YCo0.75Si0.25 (Cmcm), chemically disordered alloy | r2SCAN | formation energy per atom: -0.28 eV/atom
La2Sn0.2Zr1.8O7 (Fd-3m), chemically disordered alloy | r2SCAN | formation energy per atom: -3.70 eV/atom
Ag0.25Cu0.75GaSe2 (I-42d), chemically disordered alloy | r2SCAN | formation energy per atom: -0.56 eV/atom
rhombohedral Ba2MgPt (R3m) | r²SCAN+rVV10 | formation energy per atom: -0.49 eV/atom
CuMo0.25W0.75O4 (P-1), chemically disordered alloy | r2SCAN | formation energy per atom: -1.76 eV/atom
monoclinic Bi3AsTe3 (P2_1/m) | r²SCAN+rVV10 | formation energy per atom: -0.13 eV/atom
Sc0.25Zr0.75Ge2 (Cmcm), chemically disordered alloy | r2SCAN | formation energy per atom: -0.62 eV/atom
triclinic Sr2Ru7O18 (P-1) | r2SCAN | formation energy per atom: -1.49 eV/atom
Ag2MgGeS4 (I-4) | r2SCAN | formation energy per atom: -0.65 eV/atom
La0.25Zr0.75Ge (Pnma), chemically disordered alloy | r2SCAN | formation energy per atom: -0.78 eV/atom
HfSe5 (Cmcm) | r²SCAN+rVV10 | formation energy per atom: -0.75 eV/atom
monoclinic Ni4PdCu3 (P2/c) | r2SCAN | formation energy per atom: 0.04 eV/atom
In2Si0.2Ge1.8O7 (C2/m), random alloy | r2SCAN | formation energy per atom: -1.90 eV/atom
triclinic CeHf3O8 (P-1) | r2SCAN | formation energy per atom: -3.72 eV/atom
Au0.75Ta0.25 (Im-3m), chemically disordered alloy | r2SCAN (remark: The cell didn't keep the structure that is given, since its atoms lie 0.41 Å (rms) from their sites and it was strained by 12%, so its values are those of a distorted form) | formation energy per atom: 0.02 eV/atom
Mo0.278Ta0.722Si2 (P6_222), chemically disordered alloy | r2SCAN (remark: Its Ta was calculated without spin, though such an ion may have a moment. In our three tests the state with spin was the lower, so these values may be a wrong state's) | formation energy per atom: -0.45 eV/atom